First-principles data

| Crystal | Symmetry | lab value | Theory | Result |
|---|---|---|---|---|
| Zr2Cu2Ga3 | Cmcm | - | r²SCAN | bulk modulus K 130 GPa |
| HfS3 | P21/m | density = 5.7 g/cm³ | r²SCAN+rVV10 | calculated density 5.58 g/cc; energy relative to the most stable decomposition products -39 meV/atom; cohesive energy per atom 5.37 eV atom⁻¹ |
| Sr2SeS | R-3m | - | r²SCAN | hydrogenic donor binding energy 77.1 meV; donor Bohr radius 9.0 angstrom; effective static dielectric constant seen by a point charge 10.5 |
| LaMoO5 | P21/c | - | r²SCAN | E$_{f}$ -2.63 eV atom⁻¹ |
| tetragonal PrCuSb$_{2}$ | P4/nmm | - | r²SCAN+rVV10 | E$_{f}$ -0.79 eV atom⁻¹ |
| KBaIr | P-3m1 | - | r²SCAN | E$_{f}$ -0.20 eV atom⁻¹ |
| B3 BeS | - | - | r²SCAN | r2SCAN-calculated ε$_{inf}$ 4.94 |
| (20$\bar{1}$) monoclinic Sc$_{3}$TeSe surface | P2$_{1}$/m | - | r²SCAN | surface formation energy 0.78 J m-2 |